Computed values

According to DFT (r2SCAN), orthorhombic BaAlO(BO3) (Pnma) has a formation enthalpy of -3.1 eV atom⁻¹.

At the DFT (PBE) level, orthorhombic VMn2B2C (Cmmm) shows a formation enthalpy of -0.5 eV atom⁻¹.